Ni$_{6}$Ca$_{2}$P$_{5}$ in I4/mmm, tetragonal, As atom occupying a P lattice site (site 1 of 3), 20% As substitution by DFT (PBEsol) -> density of states within about 0.4 eV of the Fermi level 0.569 states/eV per atom
Zn$_{2}$Na$_{2}$AsSb in P4mm, tetragonal, Li atom occupying a Zn lattice site, 25% Li substitution by DFT (PBEsol) -> density of states within about 0.4 eV of the Fermi level 0.155 states/eV per atom
fcc lanthanum in Fm$\bar{3}$m, cubic, Y at a substitutional site, 1 out of 27 by DFT (r2SCAN) (remark: doubtful: the cells may differ in a second way, such as a distortion that only some of them made, so their differences needn't come from the stated change) -> density of states within about 0.4 eV of the Fermi level 1.537 states/eV per atom
Ta$_{3}$Te$_{5}$S, 2D sheet by DFT-LDA -> density of states within about 0.4 eV of the Fermi level 0.570 states/eV per atom
SnZnPt$_{6}$ in P4/mmm, tetragonal, Al atom occupying a Zn lattice site, 1 out of 4 by DFT (PBEsol) -> density of states within about 0.4 eV of the Fermi level 0.613 states/eV per atom
TaHf$_{2}$C$_{3}$ in Immm, orthorhombic, neutral vacant C site (site 1 of 2), 30-atom supercell by DFT (r2SCAN) -> density of states within about 0.4 eV of the Fermi level 0.208 states/eV per atom
tantalum disilicide (TaSi$_{2}$) in P3$_{1}$12, trigonal, Ni atom occupying a Si lattice site, 1 out of 18 by DFT (PBEsol) -> density of states within about 0.4 eV of the Fermi level 0.321 states/eV per atom
A15 triniobium aluminide in Pm$\bar{3}$n, cubic by DFT (r2SCAN) -> density of states within about 0.4 eV of the Fermi level 1.202 states/eV per atom
bcc iron by DFT (PBEsol) -> density of states within about 0.4 eV of the Fermi level 0.927 states/eV per atom, spin polarisation near the Fermi level 34.28 %, largest spin moment on one atom 2.093 μB [experiment: ordered moment 2.22 μB (bcc, for Fe, polarised neutron diffraction)]
A15 SnZr$_{3}$ in Pm$\bar{3}$n, cubic by DFT (r2SCAN) -> density of states within about 0.4 eV of the Fermi level 1.214 states/eV per atom
AlCoAgO$_{3}$ in Imm2, orthorhombic by DFT (PBE) (remark: not the ground state) -> density of states within about 0.4 eV of the Fermi level 0.304 states/eV per atom, spin polarisation near the Fermi level -90.62 %, largest spin moment on one atom 2.347 μB
SnGeSi in P3m1, trigonal, Bi atom occupying a Ge lattice site (next to 1 Ge and 3 Sn), 1 out of 8 by r2SCAN+SOC (remark: doubtful) -> density of states within about 0.4 eV of the Fermi level 0.153 states/eV per atom